Simulation summary

ωB97X-D3(BJ) gives the product complex for the gas-phase ligand-exchange reaction InH2F + AlH3 → InH3 + AlH2F (singlet state) a In-F distance (bond that the reaction breaks) of 3.74 Å, a In-F Mayer bond order (bond that the reaction breaks) of 0.00, a Al-H distance (bond that the reaction breaks) of 1.73 Å, a Al-H Mayer bond order (bond that the reaction breaks) of 0.56, a In-H distance (bond that the reaction forms) of 1.94 Å and a In-H Mayer bond order (bond that the reaction forms) of 0.38.